| crystal | system | method | remark | partial charge of the attacked arsenic from Bader analysis [e] | Bader charge q(As) of the leaving atom [e] | Bader charge q of the Cl from the incoming molecule [e] | AIM charge on the hydrogen atom being transferred [e] |
|---|---|---|---|---|---|---|---|
| amorphous As2Se3 | reaction As-As + HCl → As-Cl + H-As of one molecule with one As-As bond, at one 2.52 Å bond picked as typical, with the attacked As bonded to 2 Se and 1 As, and the leaving As to 2 Se and 1 As at angles of 93° and 106° to the bond, at the transition state | r2SCAN+rVV10 | a learned potential made the glass; other bonds change too; the highest of 4 saddles | 0.42 | 0.43 | -0.64 | -0.13 |